Simulation summary

## wurtzite AlN (P63mc), Cl on N's site, net spin 0 μB at charge 0 and 1 μB at charge -1
HISS results
remark: this method missed its lab check
ε(0/-) − E_v: 5.93 eV
E_c − ε(0/-): 0.69 eV

## β-Ga2O3 (C2/m), Ta on Ga's site, on the Ga site with 6 O neighbours at a mean 2.00 Å, net spin 0 μB at charge +2 and 1 μB at charge +1
HISS results
remark: this method missed its lab check
ε(2+/+) − E_v: 4.40 eV
E_c − ε(2+/+): 0.99 eV